Simulation summary

orthorhombic IrSI [Pmmn] by r²SCAN+rVV10 → principal EFG component V<sub>zz</sub> at the Ir site 5.16 ×10²¹ V/m², η of the EFG at Ir 0.45, absolute value of eQV_zz/h at the iridium nucleus 102 MHz, highest zero-field quadrupole resonance frequency of the Ir nuclei 52.6 MHz
orthorhombic AuF<sub>2</sub> [Cmce] by r²SCAN+rVV10 → principal EFG component V<sub>zz</sub> at the Au site -7.80 ×10²¹ V/m², η of the EFG at Au 0.45, absolute value of eQV_zz/h at the gold nucleus 103 MHz, highest zero-field quadrupole resonance frequency of the Au nuclei 53.3 MHz
tetragonal FeOsO<sub>4</sub> [I4<sub>1</sub>md] by r²SCAN+U → principal EFG component V<sub>zz</sub> at the Os site -6.18 ×10²¹ V/m², η of the EFG at Os 0.36, absolute value of eQV_zz/h at the osmium nucleus 128 MHz, highest zero-field quadrupole resonance frequency of the Os nuclei 65.6 MHz
tetragonal AuZn<sub>8</sub> [I4/mmm] by r2SCAN → principal EFG component V<sub>zz</sub> at the Au site 1.73 ×10²¹ V/m², η of the EFG at Au 0.00, absolute value of eQV_zz/h at the gold nucleus 22.8 MHz, highest zero-field quadrupole resonance frequency of the Au nuclei 11.4 MHz